Calculated properties

| Formula | Space group | Method | Bulk modulus [GPa] |
|---|---|---|---|
| Na4Lu4SeS7 | #160 | PET-OMAD-S (machine-learned potential) | 51 |
| Ti2CrSi2 | P4/mbm | SevenNet-0 (machine-learned potential) | 168 |
| Sr3Cu3Zn8 | Immm | PBEsol | 39 |
| HgZn4S2Te3 | #160 | Stillinger-Weber (force field) | 80 |
| PtAuAg2 | #187 | PBEsol | 169 |
| Y6As5Bi | #12 | PET-OMAD-S (machine-learned potential) | 73 |
| Mg2NiPdO6 | #146 | r²SCAN | 181 |
| WPd12 | Im-3 | PBEsol | 193 |